Task: estimate the r2SCAN result for Mo solute at the Σ5(310)[001] STGB in bcc W (1 solute atom per 0.79 nm²) (remark: not checked against measurements).
Answer: energy change on moving the solute from a substitutional site in bulk W to its most stable site on either fracture surface -0.44 eV